Crystal  Symmetry  Case  Theory  Remark  Result
initially unpassivated ruthenium (0001) surface with bromine adsorbed to an areal density of 5.3 atoms/nm²  -  removal of one surface atom as Ru(g), 0.76 nm² slab cell  r2SCAN+rVV10  not checked against measurements; an upper bound  removal energy of the most easily removed site found, with surface species providing any ligands 8.25 eV
amorphous Ga2O3  -  Ga atom (with a share of the trapped electrons; neighbours O at 1.90, 1.90 and 1.93 Å; nearest metal Ga at 2.60 Å; 1.36 Å from the defect) at an O vacancy (charge 0; the missing O was bonded to 3 Ga; nearest metals Ga at 1.4 Å, Ga at 1.6 Å, Ga at 2.1 Å, Ga at 3.0 Å and Ga at 3.4 Å)  LAK ΔSCF on r2SCAN geometries  not checked against measurements; a learned potential made the glass  Ga 2p chemical shift in binding energy, referenced to the average of all Ga sites in the defect-free film -0.33 eV
β-Si3N4(0001) with 6.0 NH2 and 6.0 NH per nm²  -  Cl atom (in Cl2H2NSi; bonded to Si; one of 2 alike) of the adsorbed product of the step N-SiCl3* + NH3 → N-SiCl2(NH2)* + HCl (earlier: SiCl4 binds at N-H and loses Cl as HCl), coverage 0.67 per nm²  HSE06 ΔSCF on r2SCAN+rVV10 geometries  not checked against measurements; the product may have lower forms  Cl 2p3/2 binding energy shift relative to Cl bonded to Si in gas-phase SiCl4 -2.87 eV
Hf0.5Zr0.5O2:Gd (Pca2₁, 6.25% cation-site substitution, 1.56% of O sites vacant for charge balance)  -  zero stress, single Hf15Zr15Gd2O63 SQS, homogeneous polarization switching via Pbcm, O ions crossing the cation planes  r2SCAN meta-GGA  the same calculation in r2SCAN+rVV10 missed its lab check; real films switch at far lower fields  intrinsic switching field from the maximum slope of the energy path, forward 17.7 MV/cm; intrinsic Ec from the steepest slope of the path (backward) 16.9 MV/cm
intermediate of the gas-phase ligand exchange Pt(MeCp)(CH3)3 + AlH3 → PtH(CH3)3 + AlH2(MeCp)  -  singlet state, after bond formation but before bond cleavage  PBE0-D3(BJ)//ωB97X-D3(BJ)  not checked against measurements  relative enthalpy at 298 K (vs. separated reactants) -138.5 kJ mol⁻¹
4H-SiC (P63mc) doped with boron to 3.0×10²¹ cm⁻³ (6.25% of the silicon sites)  -  neutral impurity under periodic boundary conditions, hexagonal-layer site surrounded by 4 C, site-symmetry group 3m, cell held at the undoped r2SCAN lattice, without spin-orbit coupling  HSE06 on r2SCAN geometries  this method missed its lab check; another form is close in energy, and other methods may prefer it  conductivity effective mass along c for the undoped host with rigid bands at the same hole concentration 1.03 m_e; rigid-band in-plane (⊥ c) optical effective mass of the undoped host at the same hole density 1.12 m_e
rutile TiO2 with 4 Ti replaced by Al and 2 oxygen vacancies in a supercell of 12 formula units  -  lowest arrangement found, stress-free, space group Pmma  r2SCAN+rVV10  not checked against measurements  fraction of O character at the top of the valence band 0.99; titanium character of the conduction-band-edge states 0.88; oxygen character of the conduction-band-edge states 0.09
bond cleavage in SiCl3N(CH3)2* to yield N(CH3)2* and SiCl3* on the Si-terminated TiSi(210) slab (bulk cell with b < c < a)  -  -  harmonic transition-state theory on RPBE//rev-vdW-DF2  only an estimate, as no saddle converged  log10 of the reverse rate constant in s⁻¹ at 300 °C, per site at unit coverages -2.7; log10 of the reactive sticking coefficient at 300 °C -19.1
bare W(110)  -  C atom (in CH3; bonded to 3 H, and to 3 W of the surface; one of 2 alike) of reacted HfCp2Me2 (split into C10H10Hf (on W) and 2 × CH3 (on W)), coverage 0.88 per nm²  RPBE ΔSCF on r2SCAN+rVV10 geometries  not checked against measurements; other products may be lower  core-level C 1s binding-energy shift (relative to C bonded to 3 H and Hf in gaseous HfCp2Me2, after adding the adsorbate-free surface's work function) 0.68 eV
an isolated pair of neutral Li and Si atoms  -  lowest electronic state found, relative to the separate atoms  scalar-relativistic r2SCAN  not checked against measurements  interaction potential at an internuclear distance of 0.6 Å 90.74 eV; interaction potential at an internuclear distance of 0.7 Å 54.92 eV; interaction potential at an internuclear distance of 0.8 Å 34.85 eV; interaction potential at an internuclear distance of 0.9 Å 23.21 eV; interaction potential at an internuclear distance of 1 Å 16.13 eV; interaction potential at an internuclear distance of 1.1 Å 11.55 eV
a-In–Ga–Zn–O with cation ratio In:Ga:Zn = 3:1:2  -  O atom (bonded to 2 In and 1 Ga; 3.76 Å from the defect) at interstitial H (charge -1; as a hydroxyl; nearest metals In at 2.6 Å, In at 2.7 Å, In at 3.0 Å, In at 3.0 Å and In at 3.1 Å)  r2SCAN meta-GGA  not checked against measurements; a learned potential made the glass; the structure isn't a minimum in HSE06; it may ionize in a larger cell; metals trap two of the electrons, and in HSE06 such forms are almost never as stable as charge +1; includes a lasting rearrangement of the glass; without the cell's charged background, about 0.2 eV higher per unit of positive charge; with the core hole its sign may differ  initial-state ΔBE(O 1s) vs. the O mean in the defect-free film -0.12 eV; initial-state O 1s core-level shift (CLS) from the same atom's binding energy in the pristine structure -0.27 eV
4H-SiC  -  F on the C site, 4H, C(h) site, q = -1, F off-site after relaxation  r2SCAN + T-matrix  not checked against measurements; the defect's scattering is probably a little low; a weak resonance can come from the cell's size  frequency of resonant phonon scattering 4.7 THz
germanium-doped Hf0.5Zr0.5O2 in the polar Pca2_1 phase, Ge on 6.25% of cation sites  -  -2% biaxially strained (111) film, disorder represented by a single Hf15Zr15Ge2O64 SQS, concerted polarization flip along the tetragonal pathway  DFT (PBEsol)  not checked against measurements; the tetragonal structure is distorted  polarisation switching barrier 19.4 meV per formula unit; energy difference between the reversed and initial states at fixed dopant positions -2.2 meV per formula unit; half of the polarisation reversal 2P_s along the c-axis 49.2 μC/cm²
MoSi2  I4/mmm  Pt on the Si site  PBEsol on r2SCAN geometries  not checked against measurements; may not be converged with the cell's size  solution energy of Pt relative to bulk Pt and bulk Si 2.31 eV
MoBr3 on the (111) surface of molybdenum  -  -  detailed balance with unit sticking on RPBE//rev-vdW-DF2  the same calculation in rev-vdW-DF2 missed its lab check on binding energies; some starts fell apart, so it may be short-lived  lg(k_des/s⁻¹) at T = 200 °C -40.5; lg(k_des/s⁻¹) at T = 300 °C -30.3; lg(k_des/s⁻¹) at T = 400 °C -23.2
F on O's site in amorphous In-Ga-Zn oxide (In:Ga:Zn = 5:1:3)  -  at an O site originally bonded to Zn at 1.90 Å, Zn at 2.10 Å, In at 2.11 Å, In at 2.15 Å, Fermi level at the conduction band minimum, against ½F2 and ½O2  HSE06 (relaxed in HSE06)  a learned potential made the glass; not checked against measurements; one site in one model  E_f (q = +1) -1.20 eV; E_f (q = -1) 1.53 eV
α-GaN  -  interstitial Fe atom, charge +2, spin 2, about Cs symmetry, nucleus: Ga with 4 N at 1.93 to 1.99 Å, 3.91 Å from the atom with the most spin  HSE06 hybrid DFT  the isotropic part lacks core polarization  isotropic hyperfine parameter a(⁶⁹Ga) 18.6 MHz; axial hyperfine coupling constant b of ⁶⁹Ga (with A∥ = a + 2b) 1.69 MHz
c-Si  -  substitutional Sb impurity complexed with an interstitial C atom, charge 0, spin 1/2, about Cs symmetry, nucleus: Si with 1 C at 1.80 Å and 3 Si at 2.33 to 2.41 Å, 3.08 Å from the atom with the most spin  PBEsol on HSE06 geometries  the isotropic part lacks core polarization  Si-29 contact hyperfine constant -54.8 MHz; axial component b of the ²⁹Si hyperfine tensor (A∥ = a + 2b) -1.19 MHz
amorphous In-Ga-Zn oxide (In:Ga:Zn = 1:3:6)  -  Zn atom (bonded to 5 O; 3.91 Å from the defect) at an O vacancy holding one H (charge -1; as H on metal; the missing O was bonded to 2 Ga and 2 Zn; nearest metals Ga at 1.3 Å, Zn at 1.8 Å, Zn at 2.0 Å, Zn at 3.1 Å and Ga at 3.6 Å)  LAK on r2SCAN geometries  such values missed their lab check; a learned potential made the glass; metals trap two of the electrons, and in HSE06 such forms are almost never as stable as charge +1; includes a lasting rearrangement of the glass  nuclear quadrupole coupling constant C_Q of ⁶⁷Zn 17.7 MHz
amorphous In-Ga-Zn oxide (In:Ga:Zn = 1:4:1)  -  Ga atom (bonded to 4 O; 2.68 Å from the defect) at an O vacancy holding one H (charge +1; as H on metal; the missing O was bonded to 1 In and 2 Ga; nearest metals Zn at 2.0 Å, In at 2.3 Å, Ga at 2.7 Å, Ga at 3.1 Å and Ga at 3.4 Å)  HSE06 on r2SCAN geometries  such values missed their lab check; a learned potential made the glass; includes a lasting rearrangement of the glass  ⁷¹Ga quadrupole coupling C_Q (eQV_zz/h) 19.8 MHz
amorphous Ta2O5 surface bearing 4.7 OH groups per nm²  -  bis(cyclopentadienyl)ruthenium adsorbed, in-plane cell area 1.27 nm²  r2SCAN+rVV10  not checked against measurements; one patch of a glass that a learned potential made; the slab has a lower form  adsorption energy of the intact molecule, negative when bound -1.15 eV
carbon occupying one sulfur site in a single layer of 2H-MoS2 in vacuum with both in-plane lattice constants expanded by 2%  -  -  r2SCAN+rVV10  -  stable defect charge q (EF = midgap) 0.00 e
zinc-blende BP  F-43m  O on P's site, neutral, 1 unpaired electron, 1e20 defects/cm³  r2SCAN + T-matrix and Boltzmann transport  this method missed its lab check; leaves out scattering by the defect's spin or reorientation  reduction in lattice thermal conductivity at 300 K 49 %; added lattice thermal resistivity Δ(1/κL) at 300 K 2.0 m K/kW
O vacancy with added H near the interface of HfO2/SiO2 on Si0.75Ge0.25(001) strained to Si  -  in amorphous SiO2 on top of Si0.75Ge0.25(001), 0.1 Å away from their boundary, interface 1  HSE06 hybrid DFT  one site in one model  net spin magnetic moment in charge state 0 1 μ_B; nearest-neighbour distance of the H atom (H–Si), q = 0 1.497 angstrom; Q(H) from IAO analysis, charge state 0 -0.15 e; Hirshfeld spin on the main spin-bearing atom, Si, q = 0 0.48 μ_B
hydrogenated amorphous SiCN with 39 atomic percent hydrogen (simulated as Si36N22C28H54)  -  reaction Si-H + HCl → Si-Cl + H2 of one molecule with one Si-H bond, at one 1.49 Å bond picked as typical, with the attacked Si bonded to 1 H, 2 N and 1 C, and the leaving H to 1 Si, with the molecule beside it, before it reacts  r2SCAN+rVV10  the glass is a bond-switching model  Si–H distance (attacked atom to leaving atom) 1.48 angstrom; r(Si_attacked–Cl_molecule) 3.51 angstrom; distance d(Cl–H) between the molecule's Cl and the H being transferred 1.36 angstrom; internuclear distance r between the leaving and transferred H atoms 2.33 angstrom
reaction 1/2 [NiCl2]2(g) + 1/3 SiH3CH3(g) → Ni(s) + 1/3 SiCl3CH3(g) + HCl(g)  -  -  r2SCAN+rVV10//rev-vdW-DF2  this method missed its lab check, putting depositions too far uphill  ΔE_rxn (electronic) -1.43 eV; Gibbs reaction energy at 200 °C, all gases at 1 bar each -1.54 eV; Gibbs reaction energy at 300 °C, all gases at 1 bar each -1.56 eV; Gibbs reaction energy at 400 °C, all gases at 1 bar each -1.58 eV
random bcc Mo0.917Nb0.083 alloy  -  -  r2SCAN meta-GGA  -  lattice constant a 3.162 angstrom; average Mo-Mo bond length 2.735 angstrom; mean Mo-Nb bond distance 2.755 angstrom; average Nb-Nb bond length 2.784 angstrom
the reaction MoO(NH)Cl3* → MoONCl3* + H* on Mo/N-terminated β-Mo2N(001)  -  -  r2SCAN+rVV10//rev-vdW-DF2  this method puts whole depositions too far uphill  energy of reaction with all species adsorbed separately 0.75 eV
CsCl-type LuCd  Pm-3m  -  r2SCAN + Boltzmann transport with electron-phonon scattering  this method missed its lab check on Hall coefficients for a constant mean free path  ordinary RH (295 K, B → 0) -0.354 ×10⁻¹⁰ m³/C; Hall mobility limited by electron-phonon scattering at T = 295 K 2.3 cm²/Vs
(112)-oriented ZrAl3 surface  I4/mmm  outer planes as cut: AlZr/Al2/AlZr/Al2 at depths of 0.0/0.7/1.4/2.1 Å, axes: 4.0 × 4.0 × 17.3 Å  rev-vdW-DF2  not checked against measurements  surface energy γ (at mid-range chemical potentials) 1.96 J/m^2; surface energy γ (Al-poor limit) 1.91 J/m^2; surface energy γ (Al-rich limit) 2.02 J/m^2
Ta(CH3)* → Ta(CH2)* + H* on the Si-terminated TaSi2(10-12) surface  -  -  rev-vdW-DF2  this method puts whole depositions too far uphill  energy of reaction with all species adsorbed separately 0.27 eV
the reaction NH* → H* + N* on Co(0001)  -  -  rev-vdW-DF2  this method missed its lab check  forward barrier Ea,fwd, referenced to the adsorbed reactant 1.19 eV